[DFT-r2SCAN] TiCo2 [P63/mmc]: perceptual lightness L* = 80, CIE 1976 a* coordinate = 1, b* coordinate in CIELAB colour space = -1, CIELAB chroma C* = 1
[DFT-r2SCAN] Hf5RuRh4 [P4/mmm]: perceptual lightness L* = 67, CIE 1976 a* coordinate = 9, b* coordinate in CIELAB colour space = 4, CIELAB chroma C* = 10
[DFT-r2SCAN] Hf3CoPd2Zn3 [P-62m]: perceptual lightness L* = 75, CIE 1976 a* coordinate = 1, b* coordinate in CIELAB colour space = -1, CIELAB chroma C* = 1
[DFT-r2SCAN] MgTiIr2 [P4/mmm]: perceptual lightness L* = 79, CIE 1976 a* coordinate = 1, b* coordinate in CIELAB colour space = 4, CIELAB chroma C* = 5